Computed values

* Nb4TeSe [Imma]: r2SCAN+D3(BJ) formation energy -0.49 eV per atom
* AgCuHgGeTe4 [I-4, No. 82]: HSE06 theoretical smallest direct gap 0.272 eV
* Al2MoVN4 [P3m1, No. 156]: MACE-MPA-0 (machine-learned potential) (remark: without LO-TO splitting) highest zone-center phonon frequency 658 cm⁻¹
* VIr3 [Pm-3m]: PBEsol Poisson's ratio (Hill average) 0.230, longitudinal speed of sound in a polycrystal 5.936 km/s, transverse speed of sound in a polycrystal 3.517 km/s, elastic Debye temperature 484.9 K